Simulation summary

Lu2Ni2Al in Immm, (001) surface, no spin | r2SCAN | surface energy: 1.43 J/m^2
La3Pt4Zn4 in Immm, (011) surface | r2SCAN | surface energy: 0.98 J/m^2
BaGa12O19 in P63mc, (10-13) surface | r2SCAN (remark: may be polar) | surface energy: 1.82 J/m^2
Bi3 Br2 Na1 O4 (010) surface in Cmcm, orthorhombic | r2SCAN (remark: may be polar) | surface energy: 0.94 J/m^2
Al2 Mg2 Se5 (0001) surface in P3̄m1, trigonal | r2SCAN+rVV10 | surface energy: 0.12 J/m^2
Fe1 Nb4 P1 (332) surface in I422, tetragonal | r2SCAN | surface energy: 2.46 J/m^2
AcSc11Al12N24 in Pm, (010) surface | r2SCAN | surface energy: 1.44 J/m^2
Ge1 Mn1 Pr1 (103) surface in P4/nmm, tetragonal | r2SCAN | surface energy: 1.31 J/m^2